We ran r²SCAN on a perfect crystal of C11b MoSi2 (tension normal to (103) at 0 K, lateral lattice fixed, no shear, smallest cell so no slip is possible, tensile stress positive) and found that its normal stress (at 18% strain) is 40.5 GPa, its normal stress (at 18.75% strain) is 40.3 GPa, its normal stress (at 19.5% strain) is 39.9 GPa, its normal stress (at 21% strain) is 38.9 GPa, its normal stress (at 24% strain) is 36.3 GPa and its normal stress (at 27% strain) is 33.4 GPa.
We ran r²SCAN on hydrogen interstitial (H_i) in amorphous In-Al oxide with In:Al = 2:1 (charge -1, hydroxyl O bonded to Al at 1.84 and 1.87 Å, next O at 1.68 Å from H) (remark: a learned potential made the glass; this method's wavenumbers just missed their lab check) and found that its harmonic O-H stretch wavenumber is 3062 cm-1, its O-H bond length is 0.994 Å and its Bader charge of H is 0.63 e.
We ran PBEsol on substitutional Zr on the Al sublattice at the (211) twin boundary in θ-CuAl2 (1 solute atom per 0.74 nm²) (remark: not checked against measurements) and found that its Rice-Wang change in the work of separation per solute atom (negative if embrittling) (solute at its most stable site on either fracture surface) is 0.41 eV.
When Si(OSiH3)2(OH)–OH + H3O⁺(aq) (Si–O acid hydrolysis, SiO2 cluster model) (explicit solvation by 3 further H2O, 1 mol dm⁻³ etchant, by an associative mechanism) is calculated with ωB97M-V/SMD//B3LYP-D4 (remark: this method missed its lab check; the change with temperature is unreliable; probably too high, as the hydronium must stay beside the bond), the Gibbs energy barrier at 80 °C (largest rise from the reactants or any minimum reached first) is 82.4 kJ/mol, the log10 of the Eyring rate per bond in s⁻¹ (80 °C, 1 mol/L of etchant) is 0.7, the Gibbs energy barrier at 160 °C (largest rise from the reactants or any minimum reached first) is 97.4 kJ/mol and the log10 of the Eyring rate per bond in s⁻¹ (160 °C, 1 mol/L of etchant) is 1.2.